| crystal | space group | system | functional | remark | result |
|---|---|---|---|---|---|
| monoclinic Cu2CdGeTe3S | Cm, monoclinic | indium incorporated on the cadmium sublattice, growth conditions giving the lowest defect formation energy | r2SCAN+rVV10 with HSE06 band edges | - | ΔE_f(q = +1) with the Fermi energy at the VBM -0.07 eV; ΔE_f(q = 0) with the Fermi energy at the VBM 0.67 eV; ΔE_f(q = -1) with the Fermi energy at the VBM 2.04 eV |
| CdZn3Te4 | P-43m | In on Cd's site, in the growth that favours it most | r2SCAN+rVV10 with HSE06 band edges | further charges may be stable | ΔE_f(q = +1) with the Fermi energy at the VBM -0.77 eV; ΔE_f(q = -1) with the Fermi energy at the VBM 3.11 eV |